Crystal  Space group  Functional  Result  experimental value
tribarium silicate  I4/mcm, No. 140  r²SCAN+rVV10  net moment 0.00 μB/atom  -
Fe2O3  Pbca  r²SCAN+U  largest atomic moment 3.91 μB; magnetisation 0.00 T; lead of parallel spins over the best other order -233 meV per magnetic atom  Fe2O3 (α, corundum, R-3c): ordered moment = 5 μB (for Fe); Fe2O3 (γ (maghemite)): saturation magnetisation = 0.503 T (0 K)
BiNaSiO₅  Pna2₁, No. 33  HSE  calculated least direct gap 2.88 eV  -
Bi₄NbBa₄ (210)  P4₂/nmc, No. 137  r²SCAN+rVV10  surface energy 0.49 J/m2  -